DFT results

## gallium mononitride in P63mc, hexagonal, wurtzite phase, under pure shear stress on the (11-22) plane in the [-1-123] direction
DFT-PBEsol results
Cauchy shear stress τ under 21% shear deformation: 18.7 GPa
Cauchy shear stress τ under 24.5% shear deformation: 19.6 GPa
Cauchy shear stress τ under 26.2% shear deformation: 19.6 GPa
Cauchy shear stress τ under 28% shear deformation: 19.6 GPa
Cauchy shear stress τ under 31.5% shear deformation: 18.4 GPa